{"formula": "monoclinic indium tantalate (11-1)", "xc": "DFT-r2SCAN", "surface energy [J/m²]": 1.1}
{"formula": "Magnéli phase V₅O₉", "xc": "DFT-r2SCAN", "shear modulus [GPa]": 97, "Young's modulus [GPa]": 252}
{"formula": "triclinic MgCs₄S₃", "sg": "P-1", "xc": "DFT-r2SCAN", "net moment [μB per atom]": 0.0}
{"formula": "tetragonal HfPb₃O₈ (110)", "sg": "P-42₁m", "case": "on: anion", "xc": "DFT-r2SCAN", "adsorption energy of H on an anion [eV]": -2.38}